- TaC in Fm-3m, cubic, C-site Pd (Pd_{C}), rich limits from the elemental reference phases or the onset of spontaneous vacancy formation, neglecting secondary compound phases: PBEsol on r2SCAN geometries (remark: not checked against measurements) solution energy of Pd under Ta-rich conditions, relative to bulk Pd 3.47 eV, solution energy of Pd under C-rich conditions, relative to bulk Pd 3.90 eV